DFT results

crystal; symmetry; method; bulk modulus [GPa]
Al2 Si2 Zr1; P-3m1; PBEsol; 103
Ga4C3; R-3m; MACE-MPA-0 (machine-learned potential); 145
Hg4 S2 Se1 Te1; I-4; LDA; 58
In3 Ni3 Rh3 Sc2 Y1; Imm2; PBEsol; 141